crystal, case, method, NH2 displacement along the outward normal at t = 75.41 fs [Å], NH2 displacement along the outward normal at t = 93.41 fs [Å]
AlN(0001):NH2(0.75 ML)+NH3(0.25 ML) on top Al atoms, "recoil ejection of NH2 from the surface, T = 0 K, supercell area 1.00 nm², one trajectory following a 5.31 eV outward normal recoil of the whole NH2 species, with its N atom 0.57 Å deeper than the topmost atom and 1 N–Al bond to the surface", r2SCAN molecular dynamics, 3.51, 4.03